Relaxed structures from a DFT study of interstitial He at the Lomer edge dislocation in Ge (Fd-3m)

They can include metastable forms and reference structures, such as a clean host or a free molecule. Learned potentials proposed many of the starting structures, and made any amorphous part.

The defect in the dipole's cell (Ge560He, charge -2), relaxed in r2SCAN:
561
Lattice="19.962 -20.1924 -2.0262 19.9653 20.1924 1.9898 0 0 16.0607" pbc="T T T"
Ge 20.049 -18.033 -0.019
Ge 22.154 -16.588 -0.022
Ge 18.17 -16.546 -0.018
Ge 20.492 -12.269 -0.018
Ge 24.507 -12.273 -0.023
Ge 16.587 -12.208 -0.015
Ge 12.656 -12.082 -0.013
Ge 10.642 -10.759 -0.011
Ge 14.661 -10.761 -0.014
Ge 18.561 -10.791 -0.016
Ge 22.505 -10.823 -0.021
Ge 26.575 -10.849 -0.026
Ge 8.65 -6.768 -0.009
Ge 12.648 -6.767 -0.013
Ge 16.527 -6.603 -0.014
Ge 20.406 -6.494 -0.019
Ge 24.435 -6.458 -0.025
Ge 28.557 -6.312 -0.028
Ge 32.653 -6.307 -0.033
Ge 10.648 -5.472 -0.01
Ge 6.785 -5.26 -0.008
Ge 14.514 -5.26 -0.013
Ge 18.37 -5.057 -0.016
Ge 22.348 -5.036 -0.021
Ge 26.402 -4.957 -0.025
Ge 34.811 -4.952 -0.036
Ge 30.604 -4.775 -0.032
He 30.604 -1.368 -0.037
Ge 9.406 -1.306 -0.009
Ge 11.901 -1.304 -0.011
Ge 5.638 -0.819 -0.005
Ge 15.668 -0.819 -0.015
Ge 1.605 -0.743 -0.003
Ge 19.689 -0.749 -0.02
Ge 23.713 -0.695 -0.022
Ge 37.493 -0.688 -0.039
Ge 27.811 -0.541 -0.029
Ge 33.39 -0.54 -0.036
Ge 19.682 -19.44 1.988
Ge 22.337 -15.155 1.987
Ge 18.356 -15.129 1.99
Ge 20.396 -13.696 1.988
Ge 24.43 -13.738 1.983
Ge 16.518 -13.578 1.994
Ge 10.646 -9.422 1.997
Ge 14.664 -9.42 1.994
Ge 18.564 -9.396 1.991
Ge 22.507 -9.371 1.987
Ge 26.575 -9.348 1.981
Ge 30.606 -9.335 1.978
Ge 8.631 -8.099 1.999
Ge 12.659 -8.098 1.995
Ge 16.591 -7.976 1.993
Ge 20.497 -7.921 1.99
Ge 24.51 -7.921 1.984
Ge 28.584 -7.827 1.98
Ge 10.652 -4.169 1.997
Ge 6.875 -3.897 1.999
Ge 14.432 -3.896 1.995
Ge 18.188 -3.64 1.991
Ge 22.162 -3.606 1.986
Ge 26.26 -3.497 1.982
Ge 34.949 -3.489 1.973
Ge 30.6 -3.266 2.004
Ge 8.879 -2.594 1.998
Ge 12.425 -2.596 1.997
Ge 5.192 -2.216 2.002
Ge 16.116 -2.215 1.993
Ge 20.065 -2.15 1.988
Ge 24.07 -2.107 1.986
Ge 37.146 -2.106 1.969
Ge 28.226 -1.967 1.984
Ge 32.976 -1.968 1.978
Ge 8.279 1.974 2.001
Ge 13.024 1.974 1.994
Ge 4.108 2.115 2.006
Ge 17.183 2.116 1.987
Ge 21.189 2.159 1.985
Ge 25.137 2.227 1.982
Ge 36.06 2.227 1.974
Ge 28.823 2.616 1.983
Ge 32.376 2.614 1.983
Ge 10.652 3.243 1.997
Ge 6.305 3.497 2.002
Ge 14.992 3.505 1.992
Ge 19.091 3.614 1.988
Ge 23.064 3.651 1.983
Ge 26.817 3.912 1.982
Ge 34.382 3.913 1.978
Ge 30.6 4.186 1.981
Ge 8.624 7.826 1.999
Ge 12.668 7.829 1.994
Ge 16.744 7.928 1.99
Ge 20.755 7.931 1.985
Ge 24.661 7.986 1.982
Ge 28.593 8.11 1.98
Ge 10.646 9.338 1.996
Ge 14.677 9.352 1.993
Ge 18.746 9.379 1.988
Ge 22.689 9.406 1.984
Ge 26.588 9.431 1.982
Ge 24.737 13.59 1.983
Ge 16.821 13.745 1.99
Ge 20.857 13.705 1.987
Ge 22.897 15.138 1.985
Ge 18.914 15.163 1.988
Ge 20.048 -18.033 3.996
Ge 22.153 -16.589 3.993
Ge 18.169 -16.546 3.997
Ge 20.492 -12.269 3.997
Ge 24.506 -12.273 3.992
Ge 16.587 -12.207 4.001
Ge 12.656 -12.082 4.003
Ge 10.642 -10.759 4.005
Ge 14.661 -10.761 4.001
Ge 18.561 -10.791 3.999
Ge 22.504 -10.823 3.994
Ge 26.574 -10.849 3.989
Ge 8.649 -6.768 4.006
Ge 12.648 -6.766 4.002
Ge 16.527 -6.603 4.001
Ge 20.406 -6.494 3.996
Ge 24.434 -6.459 3.991
Ge 28.552 -6.318 3.991
Ge 32.657 -6.313 3.986
Ge 10.648 -5.471 4.005
Ge 6.785 -5.26 4.007
Ge 14.514 -5.26 4.002
Ge 18.369 -5.057 3.999
Ge 22.348 -5.036 3.994
Ge 26.402 -4.957 3.99
Ge 34.811 -4.953 3.98
Ge 30.603 -4.792 3.999
Ge 9.406 -1.306 4.006
Ge 11.901 -1.304 4.004
Ge 5.638 -0.819 4.01
Ge 15.668 -0.819 4
Ge 1.605 -0.744 4.013
Ge 19.69 -0.749 3.996
Ge 23.714 -0.695 3.994
Ge 37.491 -0.689 3.977
Ge 27.813 -0.551 3.987
Ge 33.386 -0.548 3.981
Ge 7.869 0.558 4.008
Ge 13.439 0.561 4.002
Ge 3.76 0.698 4.013
Ge 17.541 0.704 3.995
Ge 21.565 0.758 3.993
Ge 25.586 0.831 3.989
Ge 35.615 0.829 3.98
Ge 29.351 1.315 3.985
Ge 31.846 1.316 3.984
Ge 10.649 4.778 4.005
Ge 6.441 4.959 4.01
Ge 14.852 4.963 3.999
Ge 18.906 5.044 3.995
Ge 22.883 5.067 3.991
Ge 26.737 5.274 3.99
Ge 34.47 5.273 3.986
Ge 30.605 5.486 3.988
Ge 8.599 6.31 4.007
Ge 12.697 6.315 4.002
Ge 16.819 6.465 3.998
Ge 20.847 6.504 3.993
Ge 24.724 6.615 3.991
Ge 28.604 6.779 3.989
Ge 32.604 6.78 3.985
Ge 18.748 10.831 3.996
Ge 22.692 10.801 3.992
Ge 26.591 10.772 3.99
Ge 14.678 10.852 4
Ge 24.666 12.219 3.991
Ge 16.745 12.279 3.998
Ge 20.76 12.278 3.993
Ge 12.666 12.369 4.001
Ge 19.099 16.596 3.996
Ge 23.083 16.556 3.993
Ge 21.204 18.042 3.994
Ge 19.681 -19.441 6.003
Ge 22.336 -15.156 6.001
Ge 18.355 -15.129 6.005
Ge 20.395 -13.696 6.003
Ge 24.429 -13.739 5.998
Ge 16.515 -13.581 6.008
Ge 10.645 -9.422 6.012
Ge 14.665 -9.419 6.009
Ge 18.564 -9.395 6.006
Ge 22.506 -9.371 6.002
Ge 26.573 -9.35 5.997
Ge 30.606 -9.337 5.993
Ge 8.631 -8.099 6.014
Ge 12.659 -8.098 6.01
Ge 16.591 -7.975 6.008
Ge 20.497 -7.921 6.005
Ge 24.509 -7.922 5.999
Ge 28.582 -7.83 5.997
Ge 10.652 -4.169 6.013
Ge 6.874 -3.897 6.014
Ge 14.432 -3.896 6.01
Ge 18.188 -3.64 6.006
Ge 22.163 -3.606 6.001
Ge 26.262 -3.498 5.997
Ge 34.945 -3.49 5.988
Ge 30.601 -3.24 5.992
Ge 8.879 -2.594 6.013
Ge 12.425 -2.596 6.012
Ge 5.192 -2.216 6.017
Ge 16.116 -2.215 6.008
Ge 20.065 -2.151 6.003
Ge 24.071 -2.107 6.002
Ge 37.143 -2.107 5.984
Ge 28.229 -1.966 5.995
Ge 32.972 -1.965 5.988
Ge 8.279 1.974 6.016
Ge 13.024 1.973 6.009
Ge 4.107 2.114 6.021
Ge 17.184 2.115 6.002
Ge 21.189 2.159 6.001
Ge 25.137 2.225 5.997
Ge 36.06 2.225 5.989
Ge 28.827 2.606 5.993
Ge 32.373 2.604 5.992
Ge 10.651 3.243 6.013
Ge 6.305 3.497 6.017
Ge 14.992 3.504 6.007
Ge 19.092 3.614 6.003
Ge 23.065 3.65 5.999
Ge 26.82 3.907 5.995
Ge 34.378 3.907 5.991
Ge 30.601 4.18 5.993
Ge 8.624 7.825 6.014
Ge 12.668 7.829 6.009
Ge 16.744 7.928 6.005
Ge 20.755 7.931 6
Ge 24.661 7.987 5.998
Ge 28.593 8.11 5.996
Ge 10.646 9.337 6.012
Ge 14.677 9.351 6.008
Ge 18.746 9.379 6.003
Ge 22.688 9.406 5.999
Ge 26.587 9.432 5.998
Ge 24.737 13.591 5.998
Ge 16.822 13.744 6.006
Ge 20.857 13.705 6.002
Ge 22.896 15.139 6
Ge 18.914 15.163 6.003
Ge 20.047 -18.034 8.011
Ge 22.153 -16.589 8.009
Ge 18.169 -16.546 8.012
Ge 20.491 -12.269 8.012
Ge 24.505 -12.275 8.007
Ge 16.586 -12.207 8.014
Ge 12.656 -12.082 8.016
Ge 26.573 -10.852 8.004
Ge 10.642 -10.759 8.019
Ge 14.661 -10.76 8.016
Ge 18.561 -10.791 8.013
Ge 22.504 -10.823 8.009
Ge 8.649 -6.768 8.022
Ge 12.648 -6.766 8.018
Ge 16.527 -6.603 8.016
Ge 20.406 -6.494 8.012
Ge 24.434 -6.459 8.006
Ge 28.555 -6.312 8.002
Ge 32.653 -6.307 7.997
Ge 10.648 -5.471 8.02
Ge 6.785 -5.26 8.022
Ge 14.514 -5.26 8.017
Ge 18.369 -5.057 8.014
Ge 22.348 -5.036 8.009
Ge 26.402 -4.958 8.005
Ge 34.81 -4.953 7.994
Ge 30.603 -4.774 7.998
Ge 9.406 -1.305 8.021
Ge 11.901 -1.304 8.02
Ge 5.637 -0.819 8.025
Ge 15.668 -0.819 8.015
Ge 1.604 -0.744 8.028
Ge 19.69 -0.749 8.011
Ge 23.714 -0.696 8.009
Ge 37.49 -0.69 7.992
Ge 27.816 -0.553 8.002
Ge 33.382 -0.55 7.996
Ge 7.868 0.558 8.023
Ge 13.438 0.561 8.017
Ge 3.76 0.697 8.028
Ge 17.541 0.704 8.011
Ge 21.565 0.758 8.009
Ge 25.586 0.829 8.004
Ge 35.614 0.828 7.995
Ge 29.352 1.315 8.001
Ge 31.846 1.316 8
Ge 10.649 4.777 8.02
Ge 6.44 4.958 8.025
Ge 14.852 4.963 8.014
Ge 18.906 5.044 8.01
Ge 22.883 5.067 8.006
Ge 26.739 5.27 8.003
Ge 34.467 5.269 7.999
Ge 30.604 5.481 8.001
Ge 8.599 6.31 8.022
Ge 12.697 6.314 8.017
Ge 16.819 6.464 8.013
Ge 20.847 6.504 8.008
Ge 24.725 6.613 8.005
Ge 28.605 6.777 8.003
Ge 32.603 6.778 7.999
Ge 18.748 10.83 8.011
Ge 22.692 10.802 8.007
Ge 26.591 10.773 8.005
Ge 14.679 10.851 8.017
Ge 24.666 12.219 8.006
Ge 16.745 12.278 8.013
Ge 20.76 12.278 8.008
Ge 12.668 12.366 8.019
Ge 19.098 16.596 8.011
Ge 23.082 16.556 8.008
Ge 21.203 18.042 8.01
Ge 19.682 -19.441 10.018
Ge 22.336 -15.156 10.017
Ge 18.355 -15.129 10.02
Ge 20.395 -13.696 10.018
Ge 24.429 -13.739 10.014
Ge 16.517 -13.578 10.022
Ge 10.645 -9.422 10.027
Ge 14.664 -9.42 10.024
Ge 18.563 -9.396 10.021
Ge 22.506 -9.371 10.017
Ge 26.573 -9.35 10.01
Ge 30.606 -9.336 10.007
Ge 8.631 -8.099 10.029
Ge 12.659 -8.098 10.025
Ge 16.591 -7.976 10.023
Ge 20.497 -7.921 10.02
Ge 24.509 -7.922 10.014
Ge 28.582 -7.83 10.007
Ge 10.652 -4.169 10.028
Ge 6.874 -3.897 10.03
Ge 14.432 -3.896 10.025
Ge 18.188 -3.64 10.021
Ge 22.162 -3.606 10.016
Ge 26.261 -3.498 10.012
Ge 34.946 -3.49 10.002
Ge 30.6 -3.24 10.004
Ge 8.879 -2.594 10.028
Ge 12.425 -2.596 10.027
Ge 5.192 -2.216 10.032
Ge 16.116 -2.215 10.023
Ge 20.065 -2.15 10.019
Ge 24.07 -2.107 10.017
Ge 37.143 -2.107 9.999
Ge 28.229 -1.966 10.01
Ge 32.972 -1.966 10.003
Ge 8.279 1.974 10.031
Ge 13.024 1.973 10.025
Ge 4.107 2.114 10.036
Ge 17.183 2.116 10.017
Ge 21.189 2.159 10.016
Ge 25.136 2.226 10.01
Ge 36.06 2.225 10.003
Ge 28.827 2.605 10.01
Ge 32.373 2.604 10.009
Ge 10.651 3.243 10.028
Ge 6.304 3.497 10.032
Ge 14.992 3.505 10.022
Ge 19.092 3.614 10.019
Ge 23.064 3.651 10.014
Ge 26.82 3.906 10.01
Ge 34.378 3.907 10.007
Ge 30.6 4.179 10.009
Ge 8.624 7.824 10.029
Ge 12.668 7.828 10.025
Ge 16.744 7.927 10.02
Ge 20.756 7.931 10.015
Ge 24.661 7.987 10.011
Ge 28.593 8.11 10.01
Ge 10.646 9.336 10.027
Ge 14.678 9.349 10.023
Ge 18.746 9.378 10.018
Ge 22.688 9.406 10.014
Ge 26.587 9.432 10.012
Ge 24.737 13.591 10.013
Ge 16.821 13.744 10.021
Ge 20.857 13.705 10.017
Ge 22.896 15.138 10.015
Ge 18.914 15.162 10.018
Ge 20.048 -18.033 12.026
Ge 22.153 -16.589 12.024
Ge 18.17 -16.546 12.027
Ge 20.492 -12.269 12.027
Ge 24.506 -12.273 12.022
Ge 16.586 -12.208 12.03
Ge 12.656 -12.082 12.032
Ge 10.642 -10.759 12.034
Ge 14.661 -10.761 12.031
Ge 18.561 -10.791 12.029
Ge 22.504 -10.823 12.024
Ge 26.574 -10.849 12.019
Ge 8.649 -6.768 12.037
Ge 12.648 -6.767 12.033
Ge 16.527 -6.603 12.031
Ge 20.405 -6.494 12.027
Ge 24.434 -6.459 12.021
Ge 28.552 -6.318 12.013
Ge 32.657 -6.314 12.008
Ge 10.648 -5.471 12.035
Ge 6.785 -5.26 12.037
Ge 14.514 -5.26 12.033
Ge 18.369 -5.057 12.029
Ge 22.348 -5.036 12.024
Ge 26.401 -4.957 12.019
Ge 34.811 -4.952 12.01
Ge 30.604 -4.794 11.997
Ge 9.406 -1.305 12.036
Ge 11.901 -1.304 12.035
Ge 5.637 -0.819 12.04
Ge 15.668 -0.819 12.03
Ge 1.604 -0.744 12.043
Ge 19.689 -0.749 12.026
Ge 23.713 -0.695 12.024
Ge 37.491 -0.689 12.007
Ge 27.812 -0.552 12.017
Ge 33.385 -0.55 12.011
Ge 7.868 0.558 12.038
Ge 13.438 0.561 12.033
Ge 3.76 0.697 12.044
Ge 17.54 0.705 12.026
Ge 21.564 0.758 12.024
Ge 25.585 0.831 12.018
Ge 35.614 0.829 12.01
Ge 29.351 1.314 12.019
Ge 31.846 1.314 12.017
Ge 10.649 4.777 12.035
Ge 6.44 4.958 12.04
Ge 14.852 4.963 12.029
Ge 18.906 5.044 12.026
Ge 22.883 5.068 12.021
Ge 26.736 5.273 12.016
Ge 34.469 5.273 12.012
Ge 30.604 5.486 12.014
Ge 8.599 6.31 12.037
Ge 12.696 6.314 12.033
Ge 16.819 6.465 12.029
Ge 20.847 6.504 12.024
Ge 24.724 6.615 12.018
Ge 28.603 6.779 12.017
Ge 32.604 6.78 12.013
Ge 18.748 10.83 12.026
Ge 22.692 10.801 12.022
Ge 26.591 10.772 12.02
Ge 14.679 10.85 12.029
Ge 24.666 12.219 12.021
Ge 16.745 12.279 12.028
Ge 20.76 12.278 12.023
Ge 12.668 12.366 12.029
Ge 19.098 16.596 12.027
Ge 23.082 16.556 12.023
Ge 21.203 18.042 12.025
Ge 19.683 -19.44 14.034
Ge 22.337 -15.155 14.032
Ge 18.356 -15.129 14.036
Ge 20.396 -13.696 14.034
Ge 24.43 -13.738 14.029
Ge 16.517 -13.579 14.038
Ge 10.646 -9.422 14.042
Ge 14.665 -9.42 14.039
Ge 18.564 -9.396 14.037
Ge 22.506 -9.371 14.032
Ge 26.574 -9.348 14.026
Ge 30.606 -9.335 14.023
Ge 8.631 -8.099 14.044
Ge 12.659 -8.099 14.04
Ge 16.591 -7.975 14.038
Ge 20.497 -7.921 14.035
Ge 24.509 -7.922 14.03
Ge 28.584 -7.827 14.025
Ge 10.652 -4.169 14.043
Ge 6.875 -3.897 14.045
Ge 14.432 -3.896 14.04
Ge 18.188 -3.64 14.036
Ge 22.161 -3.606 14.031
Ge 26.259 -3.498 14.027
Ge 34.949 -3.489 14.018
Ge 30.599 -3.268 13.992
Ge 8.879 -2.594 14.044
Ge 12.425 -2.596 14.042
Ge 5.192 -2.216 14.048
Ge 16.116 -2.215 14.038
Ge 20.064 -2.15 14.034
Ge 24.069 -2.107 14.032
Ge 37.146 -2.106 14.014
Ge 28.226 -1.969 14.02
Ge 32.975 -1.97 14.013
Ge 8.279 1.974 14.046
Ge 13.024 1.974 14.04
Ge 17.183 2.116 14.033
Ge 21.189 2.16 14.031
Ge 25.136 2.227 14.025
Ge 36.06 2.227 14.017
Ge 28.824 2.615 14.02
Ge 32.376 2.613 14.019
Ge 10.651 3.243 14.043
Ge 6.305 3.497 14.047
Ge 14.992 3.505 14.037
Ge 19.091 3.614 14.034
Ge 23.064 3.651 14.029
Ge 26.816 3.912 14.023
Ge 34.382 3.912 14.019
Ge 30.601 4.185 14.021
Ge 8.624 7.825 14.044
Ge 12.668 7.829 14.04
Ge 16.743 7.928 14.035
Ge 20.755 7.931 14.031
Ge 24.661 7.986 14.027
Ge 28.593 8.11 14.025
Ge 10.646 9.338 14.042
Ge 14.677 9.351 14.038
Ge 18.745 9.379 14.033
Ge 22.688 9.406 14.029
Ge 26.588 9.431 14.027
Ge 24.737 13.59 14.028
Ge 16.821 13.745 14.036
Ge 20.857 13.705 14.032
Ge 22.896 15.138 14.03
Ge 18.914 15.162 14.034
Ge 4.107 2.115 14.052
Ge 13.438 0.561 16.048
Ge 17.541 0.704 16.041
Ge 21.564 0.758 16.039
Ge 25.584 0.833 16.035
Ge 35.617 0.831 16.025
Ge 29.346 1.338 16.032
Ge 31.854 1.338 16.031
Ge 14.852 4.963 16.044
Ge 18.906 5.044 16.041
Ge 22.883 5.068 16.036
Ge 26.737 5.273 16.033
Ge 34.469 5.272 16.029
Ge 30.605 5.484 16.031
Ge 12.697 6.315 16.048
Ge 16.819 6.465 16.044
Ge 20.847 6.504 16.039
Ge 24.724 6.615 16.035
Ge 28.604 6.778 16.033
Ge 32.604 6.779 16.03
Ge 18.748 10.831 16.041
Ge 22.692 10.801 16.037
Ge 26.591 10.772 16.035
Ge 14.678 10.852 16.046
Ge 24.666 12.219 16.036
Ge 16.745 12.279 16.043
Ge 20.76 12.278 16.039
Ge 12.666 12.369 16.047
Ge 19.099 16.596 16.042
Ge 23.083 16.556 16.039
Ge 21.204 18.042 16.04
Ge 7.869 0.558 16.053
Ge 3.761 0.698 16.059
Ge 10.649 4.778 16.05
Ge 6.441 4.959 16.055
Ge 8.599 6.31 16.052
